At the B3LYP-D4/C-PCM with 12 explicit outer waters level, the [Au(C2H3O2)(OH)(H2O)2]⁺ cation in water (square planar, singlet, ligand bound by 1 carboxyl O; ligand, in any protonation state: acetate) shows an average distance from gold to the coordinated carboxyl oxygen of 2.004 Å, an Au–O(H) bond length (avg.) of 1.972 Å, an average Au–O distance to the coordinated water molecules of 2.028 Å, a count of donated hydrogen bonds to outer-sphere water of 4 and a count of accepted hydrogen bonds from outer-sphere water of 3.